Simulation summary

Within r2SCAN, Al at the Σ9 (221)[1-10] symmetric tilt grain boundary in bcc Mo (substituting for Mo, 1.12 solute atoms per nm²) is found to have a nearest-neighbor Al-Mo distance (shortest) of 2.45 angstrom, a net Bader charge of the Al solute atom of 1.24 e and a segregation-induced normal expansion of the grain boundary, relative to the undecorated boundary of -0.02 angstrom.